Simulation summary

crystal; symmetry; functional; DOS at the Fermi level [per eV per atom]
Sc4Al3Sn; Pmm2; r2SCAN meta-GGA; 0.82
BiNi2Se3; P-3m1; r2SCAN meta-GGA; 0.44
Ni2Rh9Pt; P4/mmm; r2SCAN meta-GGA; 1.11
ZrTiCS; P-3m1; r2SCAN meta-GGA; 0.19
MgHf; P4/nmm; r2SCAN meta-GGA; 0.38
VFe2Pt8; C2/m; r2SCAN meta-GGA; 0.76
NbPtSi; P-62m; r2SCAN meta-GGA; 0.59
LaSc2Ag; P4/mmm; r2SCAN meta-GGA; 1.01
ZrTi3In3; P6_3/m; r2SCAN meta-GGA; 0.62
ZrFeB4; Cmmm; r2SCAN meta-GGA; 0.20
Y2Ru2Ir3B4; Fmmm; r2SCAN meta-GGA; 0.53
Ca4Bi3; I-43d; r²SCAN+rVV10; 0.71
BaLaAl; Cmcm; r2SCAN meta-GGA; 0.81
Y6Rh2Te3S; C2/m; r²SCAN+rVV10; 0.52
Sr2Au6SiAs; Pmmn; r2SCAN meta-GGA; 0.38
CsCa(CO3)2; C2/c; r2SCAN meta-GGA; 0.52
Sr2PtAuIn4; Amm2; r2SCAN meta-GGA; 0.40
Sc5Ge4; Pnma; r2SCAN meta-GGA; 0.45
La3Ir2Zn; Pnma; r2SCAN meta-GGA; 0.80
Hf2Ni3Cu2; C2/m; r2SCAN meta-GGA; 0.70
Zr3PdPt2InAl2; Amm2; r2SCAN meta-GGA; 0.26
MgSc2Zr3N6; C2/m; r2SCAN meta-GGA; 0.20
ZrZn12; I4/mmm; r2SCAN meta-GGA; 0.27
ScTiRhIr; F-43m; r2SCAN meta-GGA; 0.77